DFT results

With HSE06, we obtain for Se on O's site in bixbyite In2O3 in Ia-3 (charge +1, spin 1/2, about C1 symmetry, nucleus: In with 6 O at 2.16 to 2.22 Å, 3.44 Å from the atom with the most spin) (remark: this charge is never the stable one) a quadrupole coupling eQVzz/h of ¹¹⁵In of 171 MHz, a field-gradient asymmetry η of 0.19, a net spin on the atom (in its Voronoi cell) of -0.004 electrons, a net s spin on the atom (in its PAW sphere) of -0.002 electrons, a net p spin on the atom (in its PAW sphere) of -0.002 electrons and a net d spin on the atom (in its PAW sphere) of -0.001 electrons.